Calculated properties

compound  system  functional  remark  equilibrium charge state with E$_F$ = E$_{VBM}$ of GaN [e]  thermodynamically stable charge state at E$_F$ = E$_{CBM}$ in GaN [e]
N dangling bond (backed by two Si) near the interface of Si3N4 on GaN(1-100)  1.5 Å into the a-Si$_3$N$_4$ from interface 1  TASK  one site in one model; shallow levels aren't counted  1  -1
Ga vacancy with added 2 H near the interface of SiO2 on the polar faces of GaN  3.3 Å deep in GaN, interface 1, Ga-face (0001) GaN/SiO$_2$  r²SCAN  one site in one model; shallow levels aren't counted  0.00  -1